[r2SCAN+D4] Ba2B6O9(OH)4 (space group P21): calculated Eg^dir = 6.13 eV
[r2SCAN+rVV10] alpha-manganese sulfide (space group Fm-3m): unit-cell edge length a = 5.146 angstrom [expt.: a = 5.224 Å (face-centred cubic)]